Relaxed structures from a DFT study of N in place of O at the 180° domain wall on (010) in polar orthorhombic (Pca21) HfO2

They can include metastable forms and reference structures, such as a clean host or a free molecule. Learned potentials proposed many of the starting structures, and made any amorphous part.

The defect with the wall at one place (Hf72NO143, charge -1), relaxed in r2SCAN+rVV10:
216
Lattice="5.1112 5.1266 0 -5.1112 5.1266 0 -0.0006 -0.0001 44.4468" pbc="T T T"
O -1.318 1.508 0.004
O 1.244 3.724 0.008
O -1.312 3.966 0.007
O 3.8 3.966 0.007
O -3.874 6.182 0.003
O 1.237 6.182 0.003
O -1.319 6.635 0.004
O 1.244 8.851 0.008
Hf 0.033 2.481 1.19
Hf -2.523 5.208 1.19
Hf 2.588 5.208 1.19
Hf 0.033 7.608 1.19
O 1.799 1.856 2.177
O -0.757 5.832 2.177
O 4.355 5.832 2.177
O 1.799 6.983 2.177
O -0.876 3.305 2.778
O -3.431 4.383 2.778
O 1.68 4.383 2.778
O -0.876 8.432 2.778
Hf -2.624 2.716 3.823
Hf 2.487 2.716 3.823
Hf -0.068 4.972 3.823
Hf -0.068 10.099 3.823
O -1.328 1.362 4.752
O -3.884 6.326 4.752
O 1.228 6.326 4.752
O -1.328 6.488 4.752
O 1.225 3.776 5.165
O -1.331 3.912 5.165
O 3.781 3.912 5.165
O 1.225 8.903 5.165
Hf -0.053 2.397 6.109
Hf -2.608 5.29 6.109
Hf 2.503 5.29 6.109
Hf -0.053 7.524 6.109
O 1.814 1.902 7.051
O -0.742 5.785 7.051
O 4.369 5.786 7.051
O 1.814 7.028 7.051
O -0.759 3.228 7.788
O -3.314 4.459 7.788
O 1.797 4.459 7.788
O -0.759 8.354 7.788
Hf -2.626 2.731 8.759
Hf 2.485 2.731 8.759
Hf -0.071 4.956 8.759
Hf -0.071 10.083 8.759
O 1.213 1.221 9.656
O 1.213 6.348 9.656
O -1.342 6.466 9.656
O 3.769 6.465 9.657
O 1.205 3.788 10.101
O -1.351 3.899 10.1
O 3.76 3.899 10.1
O 1.205 8.914 10.1
Hf -0.069 2.391 11.032
Hf -2.626 5.296 11.032
Hf 2.486 5.295 11.032
Hf -0.07 7.517 11.031
O 1.809 1.909 11.961
O -0.748 5.778 11.96
O 4.363 5.778 11.961
O 1.806 7.034 11.961
O -0.764 3.223 12.709
O -3.321 4.463 12.708
O 1.792 4.464 12.71
O -0.765 8.349 12.709
Hf -2.642 2.732 13.683
Hf 2.471 2.732 13.685
Hf -0.086 4.955 13.683
Hf -0.087 10.079 13.684
O 1.199 1.221 14.565
O 1.199 6.35 14.571
O -1.355 6.463 14.568
O 3.754 6.463 14.566
O 1.185 3.791 15.016
O -1.37 3.896 15.014
O 3.742 3.895 15.019
O 1.186 8.914 15.016
Hf -0.085 2.389 15.949
Hf -2.642 5.296 15.955
Hf 2.468 5.299 15.957
Hf -0.084 7.514 15.959
O 1.803 1.917 16.86
O -0.762 5.771 16.87
O 4.353 5.772 16.866
O 1.797 7.036 16.88
O -0.786 3.218 17.619
O -3.345 4.457 17.622
O 1.772 4.464 17.629
O -0.791 8.342 17.63
Hf -2.656 2.744 18.621
Hf 2.437 2.732 18.606
Hf -0.118 4.945 18.608
Hf -0.119 10.074 18.599
O 1.158 1.231 19.422
O 1.16 6.372 19.484
O 3.719 6.437 19.487
O -1.383 6.453 19.474
O 1.157 3.814 19.931
O -1.386 3.889 19.927
O 3.71 3.889 19.948
O 1.151 8.932 19.949
Hf -0.065 2.363 20.892
Hf -2.674 5.34 20.873
Hf 2.426 5.302 20.851
Hf -0.125 7.52 20.856
N 1.744 1.886 21.812
O -0.749 5.769 21.793
O 4.254 5.781 21.83
O 1.748 7.033 21.804
O -0.794 3.234 22.559
O -3.324 4.434 22.566
O 1.792 4.506 22.578
O -0.734 8.347 22.577
Hf 2.478 2.713 23.445
Hf -2.63 2.721 23.483
Hf -0.071 4.956 23.491
Hf -0.047 10.104 23.478
O -1.344 1.361 24.469
O -3.906 6.323 24.509
O 1.203 6.341 24.464
O -1.347 6.472 24.457
O 1.208 3.749 24.855
O -1.341 3.937 24.864
O 3.801 3.968 24.869
O 1.229 8.869 24.865
Hf -0.086 2.413 25.78
Hf -2.639 5.275 25.783
Hf 2.47 5.275 25.765
Hf -0.094 7.547 25.765
O 1.532 1.724 26.95
O -1.015 5.969 26.926
O 4.082 5.971 26.941
O 1.537 6.858 26.922
O -0.771 3.344 27.399
O -3.324 4.353 27.404
O 1.786 4.354 27.391
O -0.766 8.467 27.399
Hf -2.469 2.615 28.369
Hf -5.021 5.077 28.373
Hf 0.089 5.074 28.371
Hf -2.464 7.751 28.375
O 1.323 3.614 29.596
O -1.232 4.084 29.599
O 3.879 4.086 29.599
O 1.245 6.272 29.644
O -1.311 6.549 29.646
O 1.323 8.736 29.599
O -1.313 1.424 29.652
O -3.869 6.272 29.657
Hf -0.05 2.658 30.766
Hf -2.606 5.035 30.767
Hf 2.505 5.039 30.767
Hf -0.051 7.784 30.767
O -1.825 3.267 31.783
O -4.381 4.425 31.784
O 0.73 4.427 31.782
O -1.827 8.394 31.781
O 0.79 1.846 32.411
O -1.763 5.849 32.408
O 3.348 5.847 32.411
O 0.794 6.97 32.407
Hf 0.013 0.155 33.404
Hf 0.013 5.282 33.403
Hf -2.543 7.539 33.403
Hf 2.569 7.538 33.404
O 1.283 3.77 34.365
O -1.272 3.924 34.365
O 3.839 3.923 34.365
O 1.284 8.896 34.366
O -1.288 1.354 34.78
O -3.844 6.339 34.779
O 1.267 6.339 34.778
O -1.288 6.481 34.778
Hf 0 2.728 35.691
Hf -2.556 4.966 35.691
Hf 2.555 4.966 35.691
Hf -0.001 7.854 35.691
O -1.855 3.237 36.674
O -4.411 4.455 36.674
O 0.7 4.456 36.674
O -1.856 8.364 36.673
O 0.684 1.899 37.397
O -1.871 5.794 37.397
O 3.239 5.793 37.397
O 0.684 7.026 37.397
Hf -0.015 0.164 38.339
Hf -0.015 5.291 38.339
Hf -2.57 7.528 38.339
Hf 2.541 7.528 38.339
O 1.264 3.776 39.294
O -1.292 3.916 39.294
O 3.82 3.916 39.294
O 1.264 8.903 39.294
O -1.298 1.367 39.702
O -3.854 6.325 39.702
O 1.257 6.325 39.702
O -1.298 6.494 39.702
Hf 0.001 2.717 40.628
Hf -2.555 4.975 40.628
Hf 2.556 4.975 40.628
Hf 0.001 7.844 40.628
O -1.735 3.317 41.687
O -4.29 4.375 41.687
O 0.821 4.375 41.687
O -1.735 8.443 41.687
O 0.687 1.852 42.274
O -1.869 5.84 42.274
O 3.243 5.84 42.274
O 0.687 6.978 42.274
Hf 2.446 2.485 43.258
Hf -0.11 5.206 43.258
Hf 5.001 5.206 43.258
Hf 2.446 7.611 43.258
